Simulation summary

[SG4] SrCuSF (#129), (100) face, d_slab = 17.5 Å (remark: doubtful: it includes the strain energy of another functional's geometry): E_surf = 0.59 J m-2
[PET-MAD-S 1.6 (machine-learned potential)] NaBeP (P63/mmc), (11-20) surface, 9.2 Å film: E_surf = 1.05 J m-2
[HSE12s] Al2O3 (#14), (010) face, d_slab = 6.0 Å (remark: doubtful: it includes the strain energy of another functional's geometry): E_surf = 1.09 J m-2; vs measured: Al2O3 (phase not stated): mean surface energy 0.905 J/m² (face)
[HSE12s] Pd3CuZn (#63), (010) face, d_slab = 8.3 Å (remark: doubtful: it includes the strain energy of another functional's geometry): E_surf = 1.36 J m-2
[PBEsol] Nb4WMo5 (P4/mmm), (110) surface, 4.5 Å film: E_surf = 2.95 J m-2
[HSE06] Sr2SbBr (#141), (101) face, d_slab = 5.8 Å: E_surf = 0.35 J m-2
[PET-OMat-S (machine-learned potential)] PtPdCu2 (#225), (110) face, d_slab = 10.5 Å: E_surf = 1.51 J m-2
[HSE06] Ti2ZnAl3 (#65), (100) face, d_slab = 7.7 Å (remark: doubtful: it includes the strain energy of another functional's geometry): E_surf = 1.97 J m-2
[PET-MAD-S 1.6 (machine-learned potential)] Ca2NF (Fd-3m), (001) surface, 12.3 Å film: E_surf = 0.70 J m-2
[PBEsol+SOC] YFeB (#129), (100) face, d_slab = 7.0 Å: E_surf = 2.12 J m-2
[r²SCAN] Nb2PdSi2 (#127), (101) face, d_slab = 12.7 Å: E_surf = 2.38 J m-2
[r2SCAN+rVV10] YNi4Sb2 (#136), (100) face, d_slab = 7.4 Å: E_surf = 1.57 J m-2
[r²SCAN] HgTl (#221), (110) face, d_slab = 13.3 Å: E_surf = 0.27 J m-2
[PET-OMat-S (machine-learned potential)] Nb5Pd2 (#139), (100) face, d_slab = 6.6 Å: E_surf = 2.23 J m-2
[r2SCAN+D3(BJ)-ATM+SOC] Ta3VW4 (P4/mmm), (110) surface, 11.2 Å film (remark: doubtful: it includes the strain energy of another functional's geometry): E_surf = 3.35 J m-2
[HSE06] Ca2AlTaO6 (P21/c), (010) surface, 8.1 Å film: E_surf = 1.52 J m-2
[HISS] TiCu3O4 (#8), (010) face, d_slab = 4.4 Å (remark: doubtful: it includes the strain energy of another functional's geometry): E_surf = 0.79 J m-2
[PBEsol] Cs2MgSnTe4 (I-42m), (100) surface, 9.0 Å film: E_surf = 0.18 J m-2
[PET-OMat-S (machine-learned potential)] Zr2RhAu6 (C2/m), (001) surface, 12.5 Å film: E_surf = 1.43 J m-2
[PBEsol] Lu2O3 (#167), (10-11) face, d_slab = 9.2 Å: E_surf = 1.84 J m-2
[LDA] Ti2GaC (#166), (11-20) face, d_slab = 9.1 Å (remark: doubtful: it includes the strain energy of another functional's geometry): E_surf = 2.73 J m-2
[HSE06] La4Sc (#139), (101) face, d_slab = 7.2 Å (remark: doubtful: it includes the strain energy of another functional's geometry): E_surf = 0.91 J m-2
[PBEsol+D3(BJ)] In2Al3P5 (#160), (11-20) face, d_slab = 8.0 Å (remark: doubtful: it includes the strain energy of another functional's geometry): E_surf = 1.06 J m-2
[r²SCAN] Ti5Si (R32), (10-10) surface, 5.7 Å film: E_surf = 2.20 J m-2
[HISS] LiGaO2 (#122), (110) face, d_slab = 7.9 Å (remark: doubtful: it includes the strain energy of another functional's geometry): E_surf = 1.44 J m-2
[PBEsol] ZnIn8 (#139), (110) face, d_slab = 14.0 Å: E_surf = 0.42 J m-2
[HSE06] Ba2CaCu2ZnO6 (P4/mmm), (101) surface, 11.0 Å film (remark: doubtful: it includes the strain energy of another functional's geometry): E_surf = 0.61 J m-2
[PBEsol] Zr2TaSi2 (#127), (100) face, d_slab = 10.2 Å: E_surf = 2.80 J m-2
[PET-MAD-S 1.6 (machine-learned potential)] BaNiGe (#62), (100) face, d_slab = 11.7 Å: E_surf = 0.73 J m-2
[mBEEF] Gd2S3-type Sc2O3 (Pnma), (100) surface, 8.4 Å film (remark: doubtful: it includes the strain energy of another functional's geometry): E_surf = 0.65 J m-2
[HSE06] RuCo2PtAl4 (R-3m), (11-20) surface, 4.1 Å film (remark: doubtful: it includes the strain energy of another functional's geometry): E_surf = 1.72 J m-2
[HSE06] SrTl3 (#221), (111) face, d_slab = 14.1 Å (remark: doubtful: it includes the strain energy of another functional's geometry): E_surf = 0.39 J m-2